DFT results

rhombohedral HfTaC₂ (space group R3̄m, rhombohedral) by r2SCAN → imaginary part of the interband dielectric function at 0.5 eV 47, imaginary part of the interband dielectric function at 0.75 eV 14, imaginary part of the interband dielectric function at 1 eV 8.7, imaginary part of the interband dielectric function at 1.25 eV 6.7, imaginary part of the interband dielectric function at 1.5 eV 5.3, imaginary part of the interband dielectric function at 2 eV 4.5